Simulation summary

## Fe4Ni5Rh2 (P-1)
r2SCAN results
D(EF): 0.71 per eV per atom

## La2YMg3Ir2Pt (Amm2)
r2SCAN results
free-carrier plasma frequency: 2.71 eV
√⟨v_F²⟩: 3.54 ×10⁵ m/s
bulk resistivity × electron mean free path: 25.4 ×10⁻¹⁶ Ω m²
smallest principal plasma frequency: 2.25 eV
ωp,max: 3.32 eV
product of resistivity and electron mean free path along the most favourable axis: 16.8 ×10⁻¹⁶ Ω m²